{"compound": "Te2O2SeS", "space_group": "#6", "method": "r2SCAN+D3(BJ)", "remark": "doubtful: the cell and its end members may not have kept one structure", "formation energy referenced to the P21/m phases of TeOSe and TeOS [meV per atom]": 2.499}